Computed values

crystal, symmetry, system, method, remark, result
orthorhombic Si2 Ti1, "Fddd, no. 70", "free-standing (010) slab, 1.24 nm thick,, a < b < c setting, 18 layers of atoms, top and bottom cleaved 0.72 Å beyond the next Ti layer to expose Si, top covered with an ordered array of 4.9 N adatoms per nm²", RPBE on rescaled r²SCAN geometries, this method missed its lab check on elements' work functions; partly reconstructed from the ideal cut, "electron work function W, mean of the top and bottom sides 4.92 eV"
cubic Mo, "Im3̄m, no. 229", "free-standing (111) slab, 1.18 nm thick,, 13 layers of atoms, upper face decorated with ordered nitrogen adatoms at an areal density of 5.8 nm⁻²", PBEsol on rescaled r²SCAN geometries, this method missed its lab check on elements' work functions, "electron work function W, mean of the top and bottom sides 4.09 eV"
cubic Al1 Ir1, "Pm3̄m, no. 221", "freestanding nanowire (growth direction [111], diameter 2 nm), 122 atoms per unit cell, composition Al₆₁Ir₆₁", r2SCAN, this method missed its lab check on elements' work functions, work function Φ 4.99 eV
"Nb(110) surface carrying 13.0 adsorbed bromine atoms per nm², with no termination before adsorption", -, surface area of 0.92 nm² per cell, rev-vdW-DF2//r²SCAN+rVV10, "a rebuilt layer, which a real surface needn't reach; r2SCAN+rVV10 missed its lab check on level shifts", WF 4.77 eV; change in work function from the unmodified surface 0.05 eV
an adlayer of AlF on Al-terminated NiAl(100), -, 1.0 nm² cell, rev-vdW-DF2, lies above a mixture of thinner and denser layers in rev-vdW-DF2, "work function for an areal density of 6.0 adsorbates per nm² 4.55 eV; Δq_Bader per adsorbate (mean, negative for electron gain) at 6.0 nm⁻² -0.05 e"
Co/Si-terminated CoSi₂(110) bearing a Me-amd adlayer, -, "1.62 nm² cell, Me-amd: N,N'-dimethylacetamidinate", rev-vdW-DF2, "a forced packing, past saturation", "work function for an areal density of 4.3 adsorbates per nm² 2.08 eV; Δq_Bader per adsorbate (mean, negative for electron gain) at 4.3 nm⁻² -0.80 e; work function for an areal density of 4.9 adsorbates per nm² 1.88 eV; Δq_Bader per adsorbate (mean, negative for electron gain) at 4.9 nm⁻² -0.78 e"
trigonal Al3 Pd2, "P3̄m1, no. 164", "free-standing (101̄0) slab, 0.8 nm thick,, 7 atomic planes, top and bottom surfaces terminated by aluminum", RPBE on rescaled r²SCAN geometries, this method missed its lab check on elements' work functions, work function Φ 3.94 eV
cubic Co1 Si1, "P2₁3, no. 198", "freestanding nanowire (growth direction [110], diameter 1.35 nm), 84 atoms per unit cell, composition Co₄₂Si₄₂", RPBE on rescaled r²SCAN geometries, this method missed its lab check on elements' work functions, work function Φ 4.48 eV
"Ag(111) surface carrying 6.9 adsorbed nitrogen atoms per nm², with no termination before adsorption", -, surface area of 0.86 nm² per cell, r²SCAN+rVV10, "a rebuilt layer, which a real surface needn't reach; this method missed its lab check on level shifts", WF 6.03 eV; change in work function from the unmodified surface 1.53 eV
"Rh(100) surface carrying 0.9 adsorbed fluorine atoms per nm², with no termination before adsorption", -, surface area of 1.15 nm² per cell, rev-vdW-DF2//r²SCAN+rVV10, r2SCAN+rVV10 missed its lab check on level shifts, WF 5.55 eV; change in work function from the unmodified surface 0.17 eV
"Cu(111) surface carrying 18.2 adsorbed bromine atoms per nm², with no termination before adsorption", -, surface area of 0.66 nm² per cell, RPBE//r²SCAN+rVV10, "a lower structure may exist; a rebuilt layer, which a real surface needn't reach; r2SCAN+rVV10 missed its lab check on level shifts", WF 5.47 eV; change in work function from the unmodified surface 0.80 eV
NO adlayer on the Si/Ti-terminated Ti₅Si₃(0001) surface, -, in-plane cell area 1.44 nm², rev-vdW-DF2, the surface itself rearranges; at best metastable in rev-vdW-DF2; the program warned about an electronic state, "work function for an areal density of 8.3 adsorbates per nm² 5.89 eV; Δq_Bader per adsorbate (mean, negative for electron gain) at 8.3 nm⁻² -1.48 e"